Crystal	Space group	System	Theory	Remark	Result
HfB2	P6/mmm	dissolved K, rich limits set by the pure elements or spontaneous vacancies, ignoring other compounds	RPBE on r2SCAN geometries	the same calculation in r2SCAN missed its lab check; may not be converged with the cell's size; this route is in doubt	activation energy for Hf-vacancy-mediated diffusion at equilibrium under Hf-rich conditions, referenced to the most stable site 10.07 eV; equilibrium activation energy for diffusion by the Hf vacancy mechanism, relative to its most stable site (B-rich limit) 7.13 eV
HfC	Fm-3m, No. 225	gallium impurity atoms dissolved, rich limits set by the pure elements or spontaneous vacancies, ignoring other compounds	optB86b-vdW on r2SCAN geometries	the same calculation in r2SCAN missed its lab check; this route is in doubt	activation energy for Hf-vacancy-mediated diffusion at equilibrium under Hf-rich conditions, referenced to the most stable site 14.02 eV; equilibrium activation energy for diffusion by the Hf vacancy mechanism, relative to its most stable site (C-rich limit) 9.79 eV